Computed values

ThCr2Si2-type GdIr2Si2, (001) plane strained biaxially by +1%; r²SCAN; density of electronic states g(E) within roughly 0.4 eV on either side of the Fermi level: 0.302 states/eV per atom; highest Gamma-point phonon wavenumber of the calculated cell: 475.2 1/cm; maximum atom-resolved spin moment: 7.156 Bohr magnetons; energy relative to the unstrained structure: 4.143 meV per atom; half-trace of the in-plane stress tensor (compression negative): 3.932 GPa
Mg-Cd-Sc-In compound Mg2CdSc6In3 [C2/m], (100) biaxial strain, ε∥ = +2.4%, ε⊥ = 0; AM05; density of electronic states g(E) within roughly 0.4 eV on either side of the Fermi level: 0.956 states/eV per atom